DFT results

When a surface Ru atom (bonded to H and 9 Ru, and to Al of the adsorbate; 1.2 Å below the adsorbate-free surface's top heavy atom) beside reacted AlHMe2 (split into CH4Al (on O and Ru) and CH3 (on Ru)) on Ru(0001)-p(2×2)-O (θ = 1/4, hcp sites) (coverage 0.99 per nm²) is calculated with r2SCAN+rVV10 (remark: other products may be lower), the internuclear distance of the ruthenium-hydrogen bond is 1.66 angstrom, the minimum Ru–Ru bond length is 2.62 angstrom, the upper end of the Ru–Ru bond-length range is 2.73 angstrom and the length of the Ru-Al bond to the adsorbed species is 2.49 angstrom.